First-principles data

* a free-standing (010) film of 6 cation layers cut from polar orthorhombic (Pca21) ZrO2, polar axis c, 2×1 cell, bare, doped with 2 Al for Zr and 1 O vacancy per 54 Å² cell, dopants in the middle layers: r2SCAN+rVV10 (remark: not checked against measurements; the doped film is only metastable) mean effective coordination number of Al 4.3, mean bond length of Al 1.829 Å, mean Bader charge of Al 2.50 e, shortest distance from Al to Al 3.54 Å, shortest distance from Al to O vacancy 3.48 Å, mean change in the bond vectors far from the dopants 0.15 Å
* freestanding anatase (I41/amd) TiO2 (101) slab with 6 cation layers, p(2×1), clean surfaces, 1 Al on Ti sites plus 1 H interstitial per 39 Å², dopants in the central layers: r2SCAN+rVV10 (remark: not checked against measurements) mean effective coordination number of Al 5.9, mean bond length of Al 1.896 Å, mean Bader charge of Al 2.53 e, shortest distance from Al to H 2.28 Å, mean change in the bond vectors far from the dopants 0.01 Å